First-principles data

Crystal & System & Method & Remark & Result \\
\hline
α-cristobalite SiO2(101) with 4.9 single silanols per nm² & band of the bend of OH bonded to Si (the 3rd highest in wavenumber of 3 such; 3 modes per cell) at the reacting site after the step O-H* + Hf(OMe)4 → O-Hf(OMe)3* + MeOH, 1.6 nm² cell & DFT (PBEsol) & not checked against measurements; the product may have lower forms; rough, from few k-points & total in-plane IR intensity per cell (both components added) 250 km/mol \\
H-passivated Si(100)-2×1 surface made up of H–Si–Si–H dimers & band of the umbrella of CH3 bonded to N (4 modes per cell) at the reacting site after the step Si-H* + HfCp(NMe2)3 → Si-Hf(C5H5)(NMe2)2* + HNMe2, lateral cell size 1.2 nm² & r²SCAN+rVV10 & not checked against measurements; this method's intensities are noisy on Si and Ge, and weak ones by twofold or more; the product may have lower forms & integrated IR absorption intensity per cell, polarised along the surface normal 1.5 km/mol \\
β-Si3N4(0001) with 6.0 NH2 and 6.0 NH per nm² & band of the N-H stretch of NH bonded to two Si (one mode per cell) at the reacting site after the step N-HfCl3* + NH3 → N-HfCl2(NH2)* + HCl (earlier: HfCl4 binds at N-H and loses Cl as HCl), 1.5 nm² cell & rev-vdW-DF2 & not checked against measurements; the product may have lower forms & integrated IR absorption intensity per cell, polarised along the surface normal 12 km/mol \\